First-principles data

r²SCAN+rVV10 gives the reaction O(surface) + 2 HF(g) → 2 F(surface) + H2O(g) on initially bare m-WO3(001) after substitution of 2.8 O/nm² by 2 F per O removed (1.08 nm² cell) (remark: not checked against measurements) an average reaction energy from zero to this coverage of -0.96 eV and a mean energy of reaction for raising the coverage from 1.8 per nm² to this value of -0.97 eV.
PBEsol on r²SCAN geometries predicts that Ga on N's site in Ta2N (P-31m) (the lowest of the inequivalent sites) (remark: not checked against measurements) has a heat of solution of gallium (references: bulk Ga, N2) of 6.67 eV.
DD-r²SCAN gives a Ga-on-Zr substitution in monoclinic zirconia (net spin 2 μB at charge +1 and 1 μB at charge 0, in a metastable form at charge +1) (remark: the same atoms are lower as another defect; from an extrapolated curve; such values missed their lab check) a Franck–Condon energy E_FC in final charge state +1, from the ground-state geometry of initial charge state 0 of 1.02 eV and a Huang–Rhys S of the final charge state +1 after a vertical transition at the geometry of charge state 0 of 26.
PBE0-D3(BJ)/SMD//B3LYP-D4 predicts that the aqueous cleavage of the Si-O bond of Si(OSiH3)(OH)2-OSiH3 (a cluster model of SiO2) by acid hydrolysis with H3O⁺ (4 further explicit waters, etchant at 1 mol/L, associative path) (remark: this method missed its lab check; the change with temperature is unreliable; probably too high, as the hydronium must stay beside the bond) has a log10 of the reaction rate per bond in 1/s from the Eyring equation at 80 °C with 1 M etchant of -1.0 and a log10 of the reaction rate per bond in 1/s from the Eyring equation at 160 °C with 1 M etchant of -0.2.
r²SCAN+rVV10 predicts that the band of the symmetric Mo-N stretch of NH2 bonded to two Mo (one mode per cell) at the reacting site before the step NH2* → NH* + H* (earlier: NH2 is adsorbed alone) on bare Mo(110) (1.1 nm² cell) (remark: such values missed their lab check in r2SCAN+rVV10) has a harmonic wavenumber of 515 cm⁻¹ and a harmonic frequency with H replaced by D of 488 cm⁻¹.
GGA-PBEsol gives an α-In2Se3-type AlGaSe3 monolayer ordered Se-Al-Se-Ga-Se upward (the polar form is the one with its fourfold metal below, in the reversed form with its fourfold metal above, on the polar form's lattice) (remark: not checked against measurements) a vacuum-aligned VBM (upper-side vacuum) of -4.863 eV and a CBM vs. vacuum (top surface) of -3.697 eV.
RPBE//rev-vdW-DF2 predicts that acac_ad + NH3_ad → Hacac_ad + NH2_ad on the (100) surface of Rh (Hacac: acetylacetone (enol), acac: acetylacetonate) has a reaction barrier referenced to the separately adsorbed reactants of 0.89 eV.
r²SCAN+rVV10 predicts that a freestanding HfO2 membrane with (-111) faces and 6 cation layers, derived from the monoclinic P21/c polymorph (bare, doped with 2 Y for Hf and 1 O vacancy per 44 Å² cell, dopants in the middle layers) (remark: not checked against measurements) has a dopant solution energy (bixbyite Y2O3 consumed, monoclinic HfO2 formed) of 0.818 eV per Y and a doping-induced change in vacuum-level offset (absolute value) of 0.52 eV.
DD-PBE0 predicts that H_O in a-InWO (In:W = 14:1) (remark: a learned potential made the glass; not checked against measurements; single trapped electrons weren't searched, and may be lower in hybrids; some of its traps are shallow in r2SCAN, and may ionise in a larger cell; leaves out sites that trap nothing; at some sites another trap is over 1 eV lower) has a transition energy E(+1/-1), standard deviation over sites of 0.31 eV and a σ of ε(+1/-1) over sites, after any downhill hop at each charge of 0.23 eV.
PBE0-D3(BJ) on r²SCAN+rVV10 geometries predicts that the reaction La-O + NH3 → La-NH2 + H-O of one molecule with one La-O bond in amorphous La2Hf2O7 (at one 2.55 Å bond picked as typical, with the attacked La bonded to 8 O, and the leaving O to 1 Hf and 3 La at angles of 101°, 111° and 115° to the bond) (remark: a learned potential made the glass; the attacked bond doesn't fully break; a higher saddle may lie on the way) has a computed E_LUMO − E_HOMO at Γ for the TS cell of 5.85 eV.
PBEsol + harmonic transition-state theory on rescaled r²SCAN geometries and vibrations gives diffusion of interstitial S in tantalum nitride (TaN) (P-6m2) (at rest S takes a site of N and pushes that atom out, in the slowest direction, along [001]) (remark: not checked against measurements; the small cell strains the interstitial, raising its energy; the small cell strains the saddle, raising its energy; a lower path may have been missed; most of the impurity would be trapped at vacancies, so a measured diffusivity would be lower) a common logarithm of the diffusion constant in m² s⁻¹ at 100 °C of -89.1, a common logarithm of the diffusion constant in m² s⁻¹ at 400 °C of -52.5, a common logarithm of the diffusion constant in m² s⁻¹ at 800 °C of -35.5, an apparent activation energy of the diffusion coefficient at 400 °C of 6.07 eV and a log₁₀ of the diffusivity prefactor in m²/s at 400 °C of -7.0.
GGA-PBEsol predicts that Mg-doped tetragonal (P42/nmc) Hf0.75Zr0.25O2 with Mg on 3.12% of cation sites and compensating vacancies on 1.56% of O sites (stress-free, one quasi-random Hf23Zr8MgO63 cell) (remark: not checked against measurements) has a minimum pseudocubic lattice parameter of 5.052 Å, a pseudocubic lattice parameter b_pc, with a_pc ≤ b_pc ≤ c_pc of 5.053 Å and a longest pseudocubic lattice parameter of 5.156 Å.